{"formula": "Y4Al2O9", "sg": "P21/c", "case": "O vacancy, site 4e at 0.32 0.72 0.38, in the growth that favours it most", "xc": "r2SCAN with HSE06 band edges", "remark": "further charges may be stable", "energy of formation for net charge +2 with the electron chemical potential at the VBM [eV]": -7.18, "energy of formation for net charge +1 with the electron chemical potential at the VBM [eV]": -2.98, "energy of formation for net charge 0 with the electron chemical potential at the VBM [eV]": 0.51}
{"formula": "ordered ferroelectric Hf₀.₅Zr₀.₅O₂", "case": "migration of the C interstitial, 4+ charge state", "xc": "CCSD(T) embedded in RPA+", "remark": "this method missed its lab check", "E_m along [1 0 0] [eV]": 0.93}
{"formula": "monoclinic Ba₄La₂RuSbO₁₂", "sg": "C2/m", "case": "neutral vacancy on the La sublattice, La-rich", "xc": "r2SCAN", "energy of formation [eV]": 11.0}
{"formula": "cubic ordered In₀.₁₂₅Ga₀.₈₇₅As", "sg": "F4̄3m", "case": "O substituting for As, site multiplicity 16, Wyckoff letter e, coordinates 0.13 0.13 0.13", "xc": "r2SCAN with HSE06 band edges", "zero-phonon line for hole capture in charge state -1 [eV]": 0.61, "Franck–Condon relaxation energy on hole trapping by the -1 charge state [eV]": 0.35, "average vibrational quantum for hole capture by a center of charge -1 [meV]": 14, "lower-bound estimate of the Huang–Rhys parameter S for hole trapping in charge state -1": 24.1, "classical activation barrier to radiationless hole capture at a centre of charge -1 [eV]": 0.05}
{"formula": "AgMgVO4", "sg": "Pnma", "case": "(101) surface, ending in O (out of Ag2VO) over 2 O, Ag2V (out of Ag2VO) and V", "xc": "r2SCAN", "specific surface energy [J m⁻²]": 0.8}
{"formula": "orthorhombic CaAlO(BO₃)", "sg": "Ccc2", "case": "Be substituting for B", "xc": "r2SCAN with HSE06 band edges", "(+1/+2) thermodynamic transition level above the valence band edge [eV]": 1.14, "(+1/+2) thermodynamic transition level below the conduction band edge [eV]": 5.45, "(0/+1) thermodynamic transition level above the valence band edge [eV]": 1.16, "donor ionization energy (0/+1) [eV]": 5.43, "acceptor ionization energy (−1/0) [eV]": 1.77, "(−1/0) thermodynamic transition level below the conduction band edge [eV]": 4.82}
{"formula": "trigonal MgGeTeO₆", "sg": "P3̄1c", "case": "Li substituting for Mg", "xc": "r2SCAN with HSE06 band edges", "remark": "further charges may be stable", "E_ZPL (electron capture, initial charge 0) [eV]": 3.47, "lattice relaxation energy for electron capture by the 0 charge state [eV]": 1.21, "mean energy of the phonons coupled to electron capture by a center of charge 0 [meV]": 65, "S (Huang–Rhys, lower bound) for e⁻ capture at q = 0": 18.6, "classical electron capture barrier for charge state 0 [eV]": 1.06, "emission maximum assuming radiative electron capture by a center of charge 0 [eV]": 2.26}
{"formula": "hexagonal GdCuO₂", "sg": "P6₃/mmc", "case": "(101̄2)-oriented surface, half a layer of O termination above half a layer of O and CuO", "xc": "r2SCAN", "vertical relaxation of surface oxygen (negative towards the centre of the slab) [Å]": -0.31}